Simulation summary

Y$_{Hf}$ in monoclinic hafnia (space group P2$_1$/c) (net spin moment: 2 μB for charge +1, 1 μB for charge 0) was studied in HISS + one-dimensional multiphonon theory with HSE06 coupling (remark: the same atoms are lower as another defect; the carrier changes its orbital on the way; the host also self-traps holes; from an extrapolated curve; such values missed their lab check badly, and real capture can be far faster), where its direct multiphonon hole capture cross-section at 300 K, charge state 0 equals 1.3e-15 cm².